Simulation summary

Formula & Symmetry & System & expt. & Theory & Calculated band gap [eV] \\
\hline
trigonal barium silicide & P-3m1 & +1.5% biaxial strain in the (11-20) plane & unstrained BaSi2 (Pnma): band gap 1.3 eV & N12-SX & 0.00 \\